Task: estimate the r2SCAN+rVV10 result for BaCaMgTe3 (space group No. 63).
Answer: electron effective mass along a 0.28 mₑ, b-axis electron effective mass 0.56 mₑ and electron effective mass along [001] 0.67 mₑ

Q: What does DFT (r2SCAN) give for Ac2O5Ru (space group No. 87)?
A: The electron effective mass along [001] is 0.54 mₑ.

Q: What does r2SCAN+U give for Li2Ni(CO3)2 (space group P21/c)?
A: The b-axis electron effective mass is 14 mₑ and the electron effective mass along [001] is 20 mₑ.

Q: What does DFT (r2SCAN) give for RbCuPdSe5 (space group P21/m)?
A: The effective electron mass at 4° to the a direction is 0.89 mₑ, the b-axis electron effective mass is 1.4 mₑ and the effective electron mass at 4° to the ab-plane normal is 5.4 mₑ.

Q: What does r2SCAN+rVV10 give for Li2P2Rb2Se6 (space group No. 12)?
A: The b-axis electron effective mass is 0.27 mₑ, the electron effective mass along a is 0.55 mₑ and the effective mass of electrons along the ab-plane normal is 19 mₑ.

Q: What does r2SCAN+rVV10 give for K2NdP2S7 (space group No. 14)?
A: The b-axis electron effective mass is 0.63 mₑ, the effective mass of electrons normal to the (100) plane is 1.6 mₑ and the electron effective mass along [001] is 6.7 mₑ.

Q: What does DFT (r2SCAN) give for AgF4Rh (space group No. 14)?
A: The m_e* (8° from [001]) is 2.9 mₑ, the b-axis electron effective mass is 2.9 mₑ and the conduction-band effective mass 8° off the bc-plane normal is 14 mₑ.

Task: estimate the r2SCAN+rVV10 result for F6H3NSb (space group No. 15).
Answer: b-axis electron effective mass 0.85 mₑ, electron effective mass along a 0.85 mₑ and effective mass of electrons along the ab-plane normal 1.4 mₑ